r2SCAN with HSE06 band edges predicts that Al on BeTe(110) (remark: this method failed a lab check: a barrier's change between two contacts on one III–V crystal; this method failed a lab check: a barrier's change between two nitrides or other such compounds on Si or Ge) has a φ<sub>Bn</sub> of 1.22 eV and a φ<sub>Bp</sub> of 1.19 eV.
r2SCAN+rVV10 with HSE06 band edges gives a monoclinic Ga<sub>2</sub>O<sub>3</sub>(100)/tetragonal AlInP<sub>2</sub>(100) [zincblende (110)] stack a VBO (Ga<sub>2</sub>O<sub>3</sub> relative to AlInP<sub>2</sub>) of -2.87 eV and a CBO (Ga<sub>2</sub>O<sub>3</sub> relative to AlInP<sub>2</sub>) of -0.889 eV.
r2SCAN+rVV10 with HSE06 band edges predicts that L12 ScRh<sub>3</sub>(110) on a cubic ZnS(110) substrate (remark: this method failed a lab check: a barrier's change between two metals on one substrate) has a φ<sub>Bn</sub> of 1.46 eV and a φ<sub>Bp</sub> of 1.94 eV.
r2SCAN predicts that Zn<sub>4</sub>BeSi<sub>2</sub>O<sub>8</sub>(O<sub>2</sub>) in P2<sub>1</sub> has a bulk modulus B<sub>0</sub> of 112 GPa.